sapphire (Al2O3), (Va_Al + Zn_Al) complex, charge -2, spin 1, about C1 symmetry, nucleus: Al with 6 O at 1.80 to 2.06 Å, 1.87 Å from the atom with the most spin by HSE06 hybrid DFT (remark: the isotropic part lacks core polarization) → principal ²⁷Al hyperfine value (smallest in size) -8.42 MHz, principal ²⁷Al hyperfine value (middle in size) -9.88 MHz, principal ²⁷Al hyperfine value (largest in size) -10.4 MHz
wurtzite AlN (P63mc), Be on Al's site next to a vacancy of N, charge -1, spin 1/2, about Cs symmetry, nucleus: Al with 3 N at 1.92 to 1.96 Å, 2.98 Å from the atom with the most spin, mean of 2 alike by HSE06 hybrid DFT (remark: the isotropic part lacks core polarization) → principal ²⁷Al hyperfine value (smallest in size) 69.2 MHz, principal ²⁷Al hyperfine value (middle in size) 73.1 MHz, principal ²⁷Al hyperfine value (largest in size) 113 MHz